Computed values

| formula | system | method | remark | isotropic hf interaction constant a of ⁶⁹Ga [MHz] | ⁶⁹Ga anisotropic hyperfine parameter b (A∥ = a + 2b) [MHz] |
|---|---|---|---|---|---|
| GaN (gallium nitride) | point defect Pd<sub>Ga</sub>, charge 0, spin 3/2, about C3v symmetry, nucleus: Ga with 4 N at 1.94 to 1.95 Å, 3.21 Å from the atom with the most spin, mean of 3 alike | PBEsol on HSE06 geometries | the isotropic part lacks core polarization | -4.24 | 0.99 |